r²SCAN+U shifted to the HSE06 gap predicts that monoclinic magnesium cobalt iron oxide MgCo$_3$FeO$_8$ (C2/m) has an optical anisotropy Δn (589 nm) of 0.583.
r²SCAN+rVV10 shifted to the HSE06 gap predicts that orthorhombic cesium copper protactinium telluride CsCuPaTe$_3$ (Cmcm) has an optical anisotropy Δn (589 nm) of 0.367.
r²SCAN+U shifted to the HSE06 gap predicts that LaCeTi2O6 (Pmn21) has an optical anisotropy Δn (589 nm) of 0.324.